First-principles data

Formula; Space group; Case; Method; Result
BaLaFeRuO6; No. 82; -; PBEsol; "density of states within about 0.4 eV of the Fermi energy 0.649 states/eV per atom; electron spin polarization in an energy window around EF 11.04 %; maximum site-projected spin moment 3.460 Bohr magnetons"
ScIrFeB2; I-4m2; -; HSE06; bulk modulus B0 222 GPa
BaSrMg5Ag5; No. 47; -; PET-OMat-S (machine-learned potential); heat of formation -0.24 eV atom⁻¹
NiIrPt4Al8; No. 10; -; LDA; density of states within about 0.4 eV of the Fermi energy 0.258 states/eV per atom
Rb2ZrClBr5; No. 107; -; HSE06; computed VBM–CBM gap 3.95 eV
bismuth niobate; No. 13; -; PBEsol; heat of formation -2.23 eV atom⁻¹
MoSi3C4; No. 42; ordered variant in Aem2; r2SCAN; heat of formation 0.08 eV atom⁻¹
kesterite-type CZTS; -; -1.2% uniaxial strain parallel to [110]; HSE06; computed VBM–CBM gap 1.51 eV
ZnOsPd6; No. 123; -; r2SCAN; V/N 14.6 Å³ per atom
CuAl; No. 166; -; PBEsol; "density of states within about 0.2 eV of the Fermi energy 0.328 states/eV per atom; ⟨vF⟩ 9.237 10⁵ m/s; total energy with respect to the Cmcm structure 72.31 meV/atom"
magnesium boron nitride; No. 123; (001) in-plane biaxial strain of +2%; TASK; median of the energy distribution of optical transitions 9.127 eV
Ni5InCu4Bi2; Cm; -; MACE-MPA-0 (machine-learned potential); lowest Γ-point phonon frequency excluding acoustic modes (imaginary reported as negative) 62.48 cm^-1